According to DFT-r2SCAN, Au2CdGeS4(100) [Pna21] has an ionization energy of 6.10 eV.